Relaxed structures from a DFT study of RuO2 (P42/mnm); rutile-type structure, in shear on (110) along [001]

They can include metastable forms, forms that only their symmetry keeps from distorting, and reference structures, such as a clean host or a free molecule. Many lattices were held, and may come from another functional.

The crystal (RuO2), relaxed in r2SCAN with its shear strain held at 1.4% and its other strains free:
{"group": "C2/m", "cell": {"a": 6.336, "b": 6.335, "c": 3.107, "beta": 90.8}, "sites": [["O", "4h", 0, 0.1947, 0.5], ["O", "4i", 0.1947, 0.5, 0.0032], ["Ru", "2a", 0, 0, 0], ["Ru", "2d", 0, 0.5, 0.5]]}

The crystal (RuO2), relaxed in r2SCAN with its shear strain held at 3.5% and its other strains free:
{"group": "C2/m", "cell": {"a": 6.34, "b": 6.337, "c": 3.106, "beta": 92.0}, "sites": [["O", "4h", 0, 0.1947, 0.5], ["O", "4i", 0.1947, 0.5, 0.0081], ["Ru", "2a", 0, 0, 0], ["Ru", "2d", 0, 0.5, 0.5]]}

The crystal (RuO2), relaxed in r2SCAN with its shear strain held at 7% and its other strains free:
{"group": "C2/m", "cell": {"a": 6.354, "b": 6.342, "c": 3.103, "beta": 94.0}, "sites": [["O", "4h", 0, 0.195, 0.5], ["O", "4i", 0.1949, 0.5, 0.0162], ["Ru", "2a", 0, 0, 0], ["Ru", "2d", 0, 0.5, 0.5]]}

The crystal (RuO2), relaxed in r2SCAN with its shear strain held at 10.5% and its other strains free:
{"group": "C2/m", "cell": {"a": 6.378, "b": 6.35, "c": 3.097, "beta": 95.99}, "sites": [["O", "4h", 0, 0.1954, 0.5], ["O", "4i", 0.1953, 0.5, 0.0243], ["Ru", "2a", 0, 0, 0], ["Ru", "2d", 0, 0.5, 0.5]]}

The crystal (RuO2), relaxed in r2SCAN with its shear strain held at 14% and its other strains free:
{"group": "C2/m", "cell": {"a": 6.413, "b": 6.362, "c": 3.088, "beta": 97.95}, "sites": [["O", "4h", 0, 0.196, 0.5], ["O", "4i", 0.1958, 0.5, 0.0325], ["Ru", "2a", 0, 0, 0], ["Ru", "2d", 0, 0.5, 0.5]]}

The crystal (RuO2), relaxed in r2SCAN with its shear strain held at 17.5% and its other strains free:
{"group": "C2/m", "cell": {"a": 6.46, "b": 6.377, "c": 3.077, "beta": 99.88}, "sites": [["O", "4h", 0, 0.1966, 0.5], ["O", "4i", 0.1963, 0.5, 0.0406], ["Ru", "2a", 0, 0, 0], ["Ru", "2d", 0, 0.5, 0.5]]}

The crystal (RuO2), relaxed in r2SCAN with its shear strain held at 21% and its other strains free:
{"group": "C2/m", "cell": {"a": 6.523, "b": 6.395, "c": 3.064, "beta": 101.77}, "sites": [["O", "4h", 0, 0.1973, 0.5], ["O", "4i", 0.1968, 0.5, 0.0488], ["Ru", "2a", 0, 0, 0], ["Ru", "2d", 0, 0.5, 0.5]]}

The crystal (RuO2), relaxed in r2SCAN with its shear strain held at 24.5% and its other strains free:
{"group": "C2/m", "cell": {"a": 6.605, "b": 6.416, "c": 3.048, "beta": 103.59}, "sites": [["O", "4h", 0, 0.1979, 0.5], ["O", "4i", 0.1973, 0.5, 0.0569], ["Ru", "2a", 0, 0, 0], ["Ru", "2d", 0, 0.5, 0.5]]}

The crystal (RuO2), relaxed in r2SCAN with its shear strain held at 28% and its other strains free:
{"group": "C2/m", "cell": {"a": 6.714, "b": 6.444, "c": 3.026, "beta": 105.32}, "sites": [["O", "4h", 0, 0.1987, 0.5], ["O", "4i", 0.1978, 0.5, 0.0651], ["Ru", "2a", 0, 0, 0], ["Ru", "2d", 0, 0.5, 0.5]]}

The crystal (RuO2), relaxed in r2SCAN with its shear strain held at 31.5% and its other strains free:
{"group": "C2/m", "cell": {"a": 7.147, "b": 6.725, "c": 2.727, "beta": 106.21}, "sites": [["O", "4h", 0, 0.2125, 0.5], ["O", "4i", 0.213, 0.5, 0.0845], ["Ru", "2a", 0, 0, 0], ["Ru", "2d", 0, 0.5, 0.5]]}

The crystal (RuO2), relaxed in r2SCAN with its shear strain held at 29.75% and its other strains free:
{"group": "C2/m", "cell": {"a": 7.089, "b": 6.718, "c": 2.739, "beta": 105.42}, "sites": [["O", "4h", 0, 0.2122, 0.5], ["O", "4i", 0.2132, 0.5, 0.0759], ["Ru", "2a", 0, 0, 0], ["Ru", "2d", 0, 0.5, 0.5]]}

The crystal (RuO2), relaxed in r2SCAN with its shear strain held at 29.32% and its other strains free:
{"group": "C2/m", "cell": {"a": 6.774, "b": 6.461, "c": 3.01, "beta": 105.91}, "sites": [["O", "4h", 0, 0.1993, 0.5], ["O", "4i", 0.1983, 0.5, 0.0683], ["Ru", "2a", 0, 0, 0], ["Ru", "2d", 0, 0.5, 0.5]]}

The crystal (RuO2), relaxed in r2SCAN with its shear strain held at 29.32% and its other strains free:
{"group": "C2/m", "cell": {"a": 7.076, "b": 6.72, "c": 2.737, "beta": 105.22}, "sites": [["O", "4h", 0, 0.2124, 0.5], ["O", "4i", 0.213, 0.5, 0.0774], ["Ru", "2a", 0, 0, 0], ["Ru", "2d", 0, 0.5, 0.5]]}

The crystal (RuO2), relaxed in r2SCAN with its shear strain held at 28.88% and its other strains free:
{"group": "C2/m", "cell": {"a": 6.757, "b": 6.459, "c": 3.012, "beta": 105.71}, "sites": [["O", "4h", 0, 0.1993, 0.5], ["O", "4i", 0.1984, 0.5, 0.0672], ["Ru", "2a", 0, 0, 0], ["Ru", "2d", 0, 0.5, 0.5]]}

The crystal (RuO2), relaxed in PBEsol with its shear strain held at 1.4% and its other strains free:
{"group": "C2/m", "cell": {"a": 6.317, "b": 6.317, "c": 3.093, "beta": 90.8}, "sites": [["O", "4h", 0, 0.1939, 0.5], ["O", "4i", 0.1939, 0.5, 0.0035], ["Ru", "2a", 0, 0, 0], ["Ru", "2d", 0, 0.5, 0.5]]}

The crystal (RuO2), relaxed in PBEsol with its shear strain held at 3.5% and its other strains free:
{"group": "C2/m", "cell": {"a": 6.32, "b": 6.318, "c": 3.092, "beta": 92.0}, "sites": [["O", "4h", 0, 0.194, 0.5], ["O", "4i", 0.194, 0.5, 0.0088], ["Ru", "2a", 0, 0, 0], ["Ru", "2d", 0, 0.5, 0.5]]}

The crystal (RuO2), relaxed in PBEsol with its shear strain held at 7% and its other strains free:
{"group": "C2/m", "cell": {"a": 6.332, "b": 6.323, "c": 3.089, "beta": 94.0}, "sites": [["O", "4h", 0, 0.1942, 0.5], ["O", "4i", 0.1942, 0.5, 0.0176], ["Ru", "2a", 0, 0, 0], ["Ru", "2d", 0, 0.5, 0.5]]}

The crystal (RuO2), relaxed in PBEsol with its shear strain held at 10.5% and its other strains free:
{"group": "C2/m", "cell": {"a": 6.351, "b": 6.331, "c": 3.084, "beta": 95.99}, "sites": [["O", "4h", 0, 0.1946, 0.5], ["O", "4i", 0.1945, 0.5, 0.0264], ["Ru", "2a", 0, 0, 0], ["Ru", "2d", 0, 0.5, 0.5]]}

The crystal (RuO2), relaxed in PBEsol with its shear strain held at 14% and its other strains free:
{"group": "C2/m", "cell": {"a": 6.381, "b": 6.343, "c": 3.076, "beta": 97.97}, "sites": [["O", "4h", 0, 0.1952, 0.5], ["O", "4i", 0.1949, 0.5, 0.0352], ["Ru", "2a", 0, 0, 0], ["Ru", "2d", 0, 0.5, 0.5]]}

The crystal (RuO2), relaxed in PBEsol with its shear strain held at 17.5% and its other strains free:
{"group": "C2/m", "cell": {"a": 6.422, "b": 6.357, "c": 3.067, "beta": 99.91}, "sites": [["O", "4h", 0, 0.1958, 0.5], ["O", "4i", 0.1954, 0.5, 0.044], ["Ru", "2a", 0, 0, 0], ["Ru", "2d", 0, 0.5, 0.5]]}

The crystal (RuO2), relaxed in PBEsol with its shear strain held at 21% and its other strains free:
{"group": "C2/m", "cell": {"a": 6.474, "b": 6.373, "c": 3.057, "beta": 101.82}, "sites": [["O", "4h", 0, 0.1964, 0.5], ["O", "4i", 0.1958, 0.5, 0.0526], ["Ru", "2a", 0, 0, 0], ["Ru", "2d", 0, 0.5, 0.5]]}

The crystal (RuO2), relaxed in PBEsol with its shear strain held at 24.5% and its other strains free:
{"group": "C2/m", "cell": {"a": 6.544, "b": 6.391, "c": 3.045, "beta": 103.68}, "sites": [["O", "4h", 0, 0.197, 0.5], ["O", "4i", 0.1961, 0.5, 0.0617], ["Ru", "2a", 0, 0, 0], ["Ru", "2d", 0, 0.5, 0.5]]}

The crystal (RuO2), relaxed in PBEsol with its shear strain held at 31.5% and its other strains free:
{"group": "C2/m", "cell": {"a": 7.133, "b": 6.708, "c": 2.7, "beta": 106.2}, "sites": [["O", "4h", 0, 0.2137, 0.5], ["O", "4i", 0.2141, 0.5, 0.093], ["Ru", "2a", 0, 0, 0], ["Ru", "2d", 0, 0.5, 0.5]]}

The crystal (RuO2), relaxed in PBEsol with its shear strain held at 29.75% and its other strains free:
{"group": "C2/m", "cell": {"a": 7.069, "b": 6.705, "c": 2.711, "beta": 105.42}, "sites": [["O", "4h", 0, 0.2134, 0.5], ["O", "4i", 0.2145, 0.5, 0.0838], ["Ru", "2a", 0, 0, 0], ["Ru", "2d", 0, 0.5, 0.5]]}

The crystal (RuO2), relaxed in PBEsol with its shear strain held at 28.88% and its other strains free:
{"group": "C2/m", "cell": {"a": 6.676, "b": 6.421, "c": 3.019, "beta": 105.86}, "sites": [["O", "4h", 0, 0.1981, 0.5], ["O", "4i", 0.1967, 0.5, 0.073], ["Ru", "2a", 0, 0, 0], ["Ru", "2d", 0, 0.5, 0.5]]}

The crystal (RuO2), relaxed in PBEsol with its shear strain held at 29.32% and its other strains free:
{"group": "C2/m", "cell": {"a": 6.699, "b": 6.428, "c": 3.012, "beta": 106.05}, "sites": [["O", "4h", 0, 0.1984, 0.5], ["O", "4i", 0.1969, 0.5, 0.0741], ["Ru", "2a", 0, 0, 0], ["Ru", "2d", 0, 0.5, 0.5]]}

The crystal (RuO2), relaxed in PBEsol with its shear strain held at 29.32% and its other strains free:
{"group": "C2/m", "cell": {"a": 7.056, "b": 6.704, "c": 2.714, "beta": 105.22}, "sites": [["O", "4h", 0, 0.2134, 0.5], ["O", "4i", 0.2145, 0.5, 0.0825], ["Ru", "2a", 0, 0, 0], ["Ru", "2d", 0, 0.5, 0.5]]}

The crystal (RuO2), relaxed in PBEsol with its shear strain held at 28.88% and its other strains free:
{"group": "C2/m", "cell": {"a": 7.042, "b": 6.702, "c": 2.717, "beta": 105.01}, "sites": [["O", "4h", 0, 0.2133, 0.5], ["O", "4i", 0.2145, 0.5, 0.0806], ["Ru", "2a", 0, 0, 0], ["Ru", "2d", 0, 0.5, 0.5]]}

The crystal (RuO2), relaxed in PBEsol with its shear strain held at 28.44% and its other strains free:
{"group": "C2/m", "cell": {"a": 6.66, "b": 6.418, "c": 3.022, "beta": 105.65}, "sites": [["O", "4h", 0, 0.198, 0.5], ["O", "4i", 0.1966, 0.5, 0.0719], ["Ru", "2a", 0, 0, 0], ["Ru", "2d", 0, 0.5, 0.5]]}

The crystal (RuO2), relaxed in PBEsol with its shear strain held at 28.44% and its other strains free:
{"group": "C2/m", "cell": {"a": 7.028, "b": 6.7, "c": 2.72, "beta": 104.81}, "sites": [["O", "4h", 0, 0.2132, 0.5], ["O", "4i", 0.2143, 0.5, 0.0795], ["Ru", "2a", 0, 0, 0], ["Ru", "2d", 0, 0.5, 0.5]]}

The crystal (RuO2), relaxed in PBEsol with its shear strain held at 28% and its other strains free:
{"group": "C2/m", "cell": {"a": 6.648, "b": 6.417, "c": 3.023, "beta": 105.43}, "sites": [["O", "4h", 0, 0.198, 0.5], ["O", "4i", 0.1968, 0.5, 0.0705], ["Ru", "2a", 0, 0, 0], ["Ru", "2d", 0, 0.5, 0.5]]}

The crystal (RuO2), relaxed in RPBE with its shear strain held at 1.4% and its other strains free:
{"group": "C2/m", "cell": {"a": 6.452, "b": 6.451, "c": 3.134, "beta": 90.8}, "sites": [["O", "4g", 0, 0.1946, 0], ["O", "4i", 0.1946, 0.5, 0.503], ["Ru", "2b", 0, 0.5, 0], ["Ru", "2c", 0, 0, 0.5]]}

The crystal (RuO2), relaxed in RPBE with its shear strain held at 3.5% and its other strains free:
{"group": "C2/m", "cell": {"a": 6.456, "b": 6.452, "c": 3.133, "beta": 92.0}, "sites": [["O", "4g", 0, 0.1946, 0], ["O", "4i", 0.1946, 0.5, 0.5074], ["Ru", "2b", 0, 0.5, 0], ["Ru", "2c", 0, 0, 0.5]]}

The crystal (RuO2), relaxed in RPBE with its shear strain held at 7% and its other strains free:
{"group": "C2/m", "cell": {"a": 6.472, "b": 6.458, "c": 3.129, "beta": 94.0}, "sites": [["O", "4g", 0, 0.1949, 0], ["O", "4i", 0.1948, 0.5, 0.5148], ["Ru", "2b", 0, 0.5, 0], ["Ru", "2c", 0, 0, 0.5]]}

The crystal (RuO2), relaxed in RPBE with its shear strain held at 10.5% and its other strains free:
{"group": "C2/m", "cell": {"a": 6.499, "b": 6.466, "c": 3.124, "beta": 95.98}, "sites": [["O", "4g", 0, 0.1952, 0], ["O", "4i", 0.1951, 0.5, 0.5222], ["Ru", "2b", 0, 0.5, 0], ["Ru", "2c", 0, 0, 0.5]]}

The crystal (RuO2), relaxed in RPBE with its shear strain held at 14% and its other strains free:
{"group": "C2/m", "cell": {"a": 6.54, "b": 6.478, "c": 3.115, "beta": 97.94}, "sites": [["O", "4g", 0, 0.1956, 0], ["O", "4i", 0.1955, 0.5, 0.5295], ["Ru", "2b", 0, 0.5, 0], ["Ru", "2c", 0, 0, 0.5]]}

The crystal (RuO2), relaxed in RPBE with its shear strain held at 17.5% and its other strains free:
{"group": "C2/m", "cell": {"a": 6.596, "b": 6.494, "c": 3.105, "beta": 99.85}, "sites": [["O", "4g", 0, 0.1961, 0], ["O", "4i", 0.1959, 0.5, 0.5365], ["Ru", "2b", 0, 0.5, 0], ["Ru", "2c", 0, 0, 0.5]]}

The crystal (RuO2), relaxed in RPBE with its shear strain held at 21% and its other strains free:
{"group": "C2/m", "cell": {"a": 6.672, "b": 6.513, "c": 3.091, "beta": 101.71}, "sites": [["O", "4g", 0, 0.1966, 0], ["O", "4i", 0.1964, 0.5, 0.5435], ["Ru", "2b", 0, 0.5, 0], ["Ru", "2c", 0, 0, 0.5]]}

The crystal (RuO2), relaxed in RPBE with its shear strain held at 24.5% and its other strains free:
{"group": "C2/m", "cell": {"a": 6.777, "b": 6.538, "c": 3.071, "beta": 103.49}, "sites": [["O", "4h", 0, 0.1972, 0.5], ["O", "4i", 0.197, 0.5, 0.0502], ["Ru", "2a", 0, 0, 0], ["Ru", "2d", 0, 0.5, 0.5]]}

The crystal (RuO2), relaxed in RPBE with its shear strain held at 28% and its other strains free:
{"group": "C2/m", "cell": {"a": 7.173, "b": 6.796, "c": 2.805, "beta": 104.58}, "sites": [["O", "4h", 0, 0.2103, 0.5], ["O", "4i", 0.2117, 0.5, 0.0623], ["Ru", "2a", 0, 0, 0], ["Ru", "2d", 0, 0.5, 0.5]]}

The crystal (RuO2), relaxed in RPBE with its shear strain held at 31.5% and its other strains free:
{"group": "C2/m", "cell": {"a": 7.32, "b": 6.805, "c": 2.784, "beta": 106.12}, "sites": [["O", "4h", 0, 0.2102, 0.5], ["O", "4i", 0.2094, 0.5, 0.0782], ["Ru", "2a", 0, 0, 0], ["Ru", "2d", 0, 0.5, 0.5]]}

The crystal (RuO2), relaxed in RPBE with its shear strain held at 25.83% and its other strains free:
{"group": "C2/m", "cell": {"a": 6.828, "b": 6.552, "c": 3.06, "beta": 104.12}, "sites": [["O", "4h", 0, 0.1976, 0.5], ["O", "4i", 0.1974, 0.5, 0.0527], ["Ru", "2a", 0, 0, 0], ["Ru", "2d", 0, 0.5, 0.5]]}

The crystal (RuO2), relaxed in RPBE with its shear strain held at 26.92% and its other strains free:
{"group": "C2/m", "cell": {"a": 7.131, "b": 6.79, "c": 2.814, "beta": 104.09}, "sites": [["O", "4h", 0, 0.2101, 0.5], ["O", "4i", 0.2115, 0.5, 0.0595], ["Ru", "2a", 0, 0, 0], ["Ru", "2d", 0, 0.5, 0.5]]}

The crystal (RuO2), relaxed in RPBE with its shear strain held at 26.37% and its other strains free:
{"group": "C2/m", "cell": {"a": 6.859, "b": 6.562, "c": 3.05, "beta": 104.36}, "sites": [["O", "4h", 0, 0.198, 0.5], ["O", "4i", 0.1977, 0.5, 0.0538], ["Ru", "2a", 0, 0, 0], ["Ru", "2d", 0, 0.5, 0.5]]}

The crystal (RuO2), relaxed in RPBE with its shear strain held at 26.37% and its other strains free:
{"group": "C2/m", "cell": {"a": 7.112, "b": 6.785, "c": 2.818, "beta": 103.84}, "sites": [["O", "4h", 0, 0.21, 0.5], ["O", "4i", 0.2111, 0.5, 0.0589], ["Ru", "2a", 0, 0, 0], ["Ru", "2d", 0, 0.5, 0.5]]}

The crystal (RuO2), relaxed in RPBE with its shear strain held at 25.83% and its other strains free:
{"group": "C2/m", "cell": {"a": 7.091, "b": 6.779, "c": 2.824, "beta": 103.59}, "sites": [["O", "4h", 0, 0.2098, 0.5], ["O", "4i", 0.2109, 0.5, 0.0574], ["Ru", "2a", 0, 0, 0], ["Ru", "2d", 0, 0.5, 0.5]]}

The crystal (RuO2), relaxed in RPBE with its shear strain held at 25.16% and its other strains free:
{"group": "C2/m", "cell": {"a": 6.808, "b": 6.55, "c": 3.062, "beta": 103.79}, "sites": [["O", "4h", 0, 0.1976, 0.5], ["O", "4i", 0.1975, 0.5, 0.0513], ["Ru", "2a", 0, 0, 0], ["Ru", "2d", 0, 0.5, 0.5]]}
